Simulation summary

Task: estimate the RPBE on r2SCAN geometries result for an extra W atom in amorphous Ti37Al27C36 (relaxed from the largest voids, mean over sites) (remark: not checked against measurements; a learned potential made the glass).
Answer: incorporation energy with respect to bulk W 0.82 eV

Task: estimate the r²SCAN result for a silver substitutional on tantalum (Ag_Ta) in tantalum carbide [Fm-3m, cubic] (remark: not checked against measurements).
Answer: Ag impurity formation energy, referenced to bulk Ag and bulk Ta 5.61 eV

Task: estimate the PBEsol on r2SCAN geometries result for a molybdenum substitutional on aluminum (Mo_Al) in nickel monoaluminide [Pm-3m, cubic] (remark: not checked against measurements).
Answer: Mo impurity formation energy, referenced to bulk Mo and bulk Al 2.31 eV

Q: What does r2SCAN+rVV10 give for one HCl molecule in hydrogenated amorphous carbon (a-C:H) with 36% H (modelled as C96H54) (at one cell's lowest site, centred 2.35 Å from the nearest atom of the undisturbed glass, closest contact H to H 2.25 Å) (remark: not checked against measurements; the glass is a bond-switching model; for the intact gas, which may also react with the glass)?
A: The E_sol (vs. free gas, < 0 if bound) is -0.33 eV and the ZPE correction to the solution energy is 0.05 eV.

Task: estimate the PBEsol on r2SCAN geometries result for Al_i in amorphous TiN (relaxed from the largest voids, mean over sites) (remark: not checked against measurements; a learned potential made the glass; the glass settled further at some sites).
Answer: incorporation energy with respect to bulk Al 0.26 eV

Task: estimate the PBE0-D3(BJ) on r2SCAN+rVV10 geometries result for one NH3 molecule in a-SiO2 (normal density, bond-switching model) (at one cell's lowest site, centred 2.36 Å from the nearest atom of the undisturbed glass, closest contact N to Si 2.00 Å) (remark: not checked against measurements; the glass is a bond-switching model).
Answer: E_sol (vs. free gas, < 0 if bound) -0.80 eV

Q: What does PBE0-D3(BJ) on r2SCAN+rVV10 geometries give for one H2 molecule in amorphous Si44O66 (SiOₓ, x = 1.5) (at one cell's lowest site, centred 2.98 Å from the nearest atom of the undisturbed glass, closest contact H to O 2.61 Å) (remark: not checked against measurements; the glass is a bond-switching model)?
A: The E_sol (vs. free gas, < 0 if bound) is -0.16 eV.

Q: What does optB86b-vdW on r2SCAN geometries give for a copper substitutional on molybdenum (Cu_Mo) in dimolybdenum nitride [I41/amd, tetragonal] (remark: not checked against measurements; the host's order may not be its lowest; the perfect host can distort, which makes this less sure; may not be converged with the cell's size)?
A: The Cu impurity formation energy, referenced to bulk Cu and bulk Mo is 0.68 eV.

Q: What does RPBE on rescaled r2SCAN geometries give for B trapped at a vacancy of Ti in Ti2AlC [P63/mmc] (B next to 3 C, including the vacancy's formation, B taken from B2H6 with release of H2, removed Ti referred to the pure element) (remark: not checked against measurements)?
A: The solution energy without ZPE correction is 3.87 eV and the impurity solution energy after r2SCAN zero-point correction is 3.55 eV.

Q: What does PBE0-D3(BJ) on r2SCAN+rVV10 geometries give for one H2 molecule in Ga2O3 with an amorphous structure (at one cell's lowest site, centred 2.44 Å from the nearest atom of the undisturbed glass, closest contact H to O 2.29 Å) (remark: not checked against measurements; a learned potential made the glass; for the intact gas, which may also react with the glass)?
A: The E_sol (vs. free gas, < 0 if bound) is 0.01 eV.

Task: estimate the r²SCAN result for interstitial oxygen (O_i) in tungsten carbide [P-6m2, hexagonal] (most stable site, O next to 3 W and 6 C, O taken from O2 gas) (remark: not checked against measurements).
Answer: solution energy without ZPE correction 2.02 eV and heat of solution with zero-point correction 2.11 eV

Q: What does rev-vdW-DF2 on r2SCAN+rVV10 geometries give for one HCl molecule in Si4O5N2 with an amorphous structure (at one cell's lowest site, centred 2.76 Å from the nearest atom of the undisturbed glass, closest contact H to O 1.61 Å) (remark: not checked against measurements; a learned potential made the glass; for the intact gas, which may also react with the glass)?
A: The E_sol (vs. free gas, < 0 if bound) is -0.21 eV.

Q: What does r2SCAN+rVV10 give for one Ne atom in amorphous carbon-doped silicon oxide (SiCOH) with a methyl/Si molar ratio of one third (represented by Si30C10O55H30) (at one cell's lowest site, centred 3.03 Å from the nearest atom of the undisturbed glass, closest contact Ne to O 3.04 Å) (remark: not checked against measurements; the glass is a bond-switching model)?
A: The E_sol (vs. free gas, < 0 if bound) is -0.14 eV and the ZPE correction to the solution energy is 0.01 eV.

Q: What does PBEsol on r2SCAN geometries give for Al_i in amorphous Zn2SiO4 (charge +3, Fermi level at mid-gap, mean over cells' lowest sites) (remark: not checked against measurements; a learned potential made the glass)?
A: The incorporation energy with respect to bulk Al is -5.23 eV and the insertion energy relative to an isolated Al atom is -9.04 eV.

Task: estimate the PBEsol on r2SCAN geometries result for interstitial Zn in TiSi2 [Fddd] (remark: not checked against measurements).
Answer: E_sol(Zn) vs. bulk Zn 2.85 eV

Q: What does r²SCAN give for an excess Sb atom dissolved in porous OSG (SiCOH) at two methyl groups per three Si (charge 0, mean over cells' lowest sites) (remark: not checked against measurements; the glass is a bond-switching model)?
A: The incorporation energy with respect to bulk Sb is 2.05 eV and the insertion energy relative to an isolated Sb atom is -0.49 eV.

Task: estimate the r2SCAN+rVV10 on rescaled r2SCAN geometries result for C bound to the Si vacancy in dinickel silicide [Pnma, orthorhombic] (C next to 6 Ni, including the vacancy's formation, C taken from diamond, removed Si referred to the pure element) (remark: not checked against measurements).
Answer: solution energy without ZPE correction 3.52 eV

Task: estimate the RPBE on r2SCAN geometries result for Si on Nb's site in NbN [P-6m2] (remark: not checked against measurements).
Answer: Si impurity formation energy, referenced to bulk Si and bulk Nb 3.88 eV

Task: estimate the r2SCAN on r2SCAN+rVV10 geometries result for one Kr atom in ZrO2 with an amorphous structure (at one cell's lowest site, centred 2.08 Å from the nearest atom of the undisturbed glass, closest contact Kr to O 2.70 Å) (remark: not checked against measurements; a learned potential made the glass).
Answer: E_sol (vs. free gas, < 0 if bound) 2.34 eV

Q: What does HSE06 on r2SCAN geometries give for Sb_i in amorphous InGaZnO4 (charge +5, Fermi level at mid-gap, mean over cells' lowest sites) (remark: not checked against measurements; a learned potential made the glass)?
A: The insertion energy relative to an isolated Sb atom is -5.46 eV.

Task: estimate the HSE06 on r2SCAN geometries result for a single Zn impurity in carbon-doped silicon oxide (SiCOH) with 25% CH2 bridging (charge 0, mean over cells' lowest sites) (remark: not checked against measurements; the glass is a bond-switching model).
Answer: insertion energy relative to an isolated Zn atom 0.16 eV

Q: What does r2SCAN+rVV10 give for one Ne atom in a-SiCN:H with 21 at.% H (modeled as Si46N32C26H28) (at one cell's lowest site, centred 2.21 Å from the nearest atom of the undisturbed glass, closest contact Ne to H 2.22 Å) (remark: not checked against measurements; the glass is a bond-switching model)?
A: The E_sol (vs. free gas, < 0 if bound) is -0.13 eV and the ZPE correction to the solution energy is 0.02 eV.

Task: estimate the PBE0-D3(BJ) on r2SCAN+rVV10 geometries result for one CO molecule in Si28B6P4O75 glass (a borophosphosilicate with Si, B and P in the atomic proportions 14:3:2) (at one cell's lowest site, centred 3.15 Å from the nearest atom of the undisturbed glass, closest contact C to B 2.90 Å) (remark: not checked against measurements; the glass is a bond-switching model).
Answer: E_sol (vs. free gas, < 0 if bound) -0.32 eV

Q: What does r²SCAN give for Ga_i in amorphous Ti37Al27C36 (relaxed from the largest voids, mean over sites) (remark: not checked against measurements; a learned potential made the glass)?
A: The incorporation energy with respect to bulk Ga is 0.37 eV.

Task: estimate the r²SCAN result for Ti on Co's site in CoSi2 [Fm-3m] (remark: not checked against measurements).
Answer: Ti impurity formation energy, referenced to bulk Ti and bulk Co 2.15 eV

Q: What does RPBE on rescaled r2SCAN geometries give for S bound to a monovacancy in copper [Fm-3m, cubic] (S next to 12 Cu, including the vacancy's formation, S taken from S2 gas) (remark: not checked against measurements)?
A: The solution energy without ZPE correction is 0.36 eV and the impurity solution energy after r2SCAN zero-point correction is 0.36 eV.

Task: estimate the HSE06 on r2SCAN geometries result for an extra Ir atom in hydrogenated amorphous silicon carbonitride (SiCN:H) with 39% H (charge +3, Fermi level at mid-gap, mean over cells' lowest sites) (remark: not checked against measurements; the glass is a bond-switching model; the glass settled further in some cells).
Answer: insertion energy relative to an isolated Ir atom 0.02 eV

Task: estimate the HSE06 on r2SCAN geometries result for an extra Mo atom in hydrogenated amorphous silicon carbide (SiC:H) with 42% H (charge +1, Fermi level at mid-gap, mean over cells' lowest sites) (remark: not checked against measurements; the glass is a bond-switching model).
Answer: insertion energy relative to an isolated Mo atom -2.06 eV

Task: estimate the optB86b-vdW on r2SCAN geometries result for interstitial Ag in Ti5Si3 [P63/mcm] (remark: not checked against measurements; it pushes an atom of Si off its site).
Answer: E_sol(Ag) vs. bulk Ag 2.22 eV

Q: What does optB86b-vdW on r2SCAN geometries give for Si on N's site in TiAlN2 [I41/amd] (an ordered alloy) (remark: not checked against measurements)?
A: The heat of solution of silicon (references: bulk Si, N2) is 8.33 eV.

Q: What does HSE06 on r2SCAN geometries give for an excess Zn atom dissolved in porous OSG (SiCOH) at two methyl groups per three Si (charge +2, Fermi level at mid-gap, mean over cells' lowest sites) (remark: not checked against measurements; the glass is a bond-switching model)?
A: The insertion energy relative to an isolated Zn atom is 1.83 eV.

Q: What does PBEsol on r2SCAN geometries give for a magnesium substitutional on nickel (Mg_Ni) in nickel monosilicide [Pnma, orthorhombic] (remark: not checked against measurements)?
A: The Mg impurity formation energy, referenced to bulk Mg and bulk Ni is 2.88 eV.